{"compound": "monoclinic In4BAs2Sb3", "space_group": "Cm, No. 8", "system": "neutral In vacancy (next to 1 As and 3 Sb), 30-atom simulation cell, with respect to the elemental phases", "method": "PET-OMAD-S (machine-learned potential)", "energy of formation [eV]": 1.10}
{"compound": "LiMnAs", "space_group": "P4/nmm", "system": "neutral Li-on-As antisite, 24-atom cell, from the pure elements", "method": "PET-OMat-S (machine-learned potential)", "energy of formation [eV]": 3.31}
{"compound": "orthorhombic ordered Hf0.75Ti0.25N", "space_group": "Pmm2, No. 25", "system": "neutral N vacancy (next to 5 Hf and 1 Ti), 32-atom simulation cell, with respect to the elemental phases", "method": "DFT (LDA)", "remark": "doubtful: it includes the strain energy of another functional's geometry", "energy of formation [eV]": 4.67}
{"compound": "orthorhombic ordered Zr0.5Ti0.5Si2", "space_group": "F222, No. 22", "system": "neutral Ti on the Zr site, 36-atom simulation cell, with respect to the elemental phases", "method": "DFT-PBEsol", "energy of formation [eV]": -0.08}